Hf2N(11-20) [P-3m1], 14.4 Å slab by r2SCAN+SOC -> surface formation energy 2.38 J/m^2
CrIr2Rh [Amm2], neutral H interstitial, 32-atom cell, from the pure elements by PBEsol -> E_f 0.39 eV
SnSiTe3 [P-31m] by rVV10 -> DOS within ~0.2 eV of E_F 0.453 states/eV per atom
NiAu4(1 1 0) [I4/m], 13.4 Å slab by WC (remark: doubtful: it includes the strain energy of another functional's geometry) -> surface formation energy 1.37 J/m^2